Calculated properties

- clean (100) surface of TiN, reaction [C4H9O3P]H* + Ru(EtCp)(dmpd) → [C4H9O3P]Ru(EtCp)* + Hdmpd (Ru(EtCp)(dmpd) = (2,4-dimethylpentadienyl)(ethylcyclopentadienyl)ruthenium) at a full inhibitor layer of butylphosphonic acid (bound by BuPO3H2 → PC4H10O3* + ½ H2; 5.6 per nm²), 1.78 nm² supercell, gas pressure 10 Pa: transition-state theory on rev-vdW-DF2//r2SCAN+rVV10 (remark: not checked against measurements; from a constrained structure, not a true saddle; with estimated vibrations) base-10 logarithm of the reactive sticking coefficient, 250 °C -88.0